Mo8Ta in I4/mmm, tetragonal, P = 4.5 GPa; LAK; calculated E_g 0.00 eV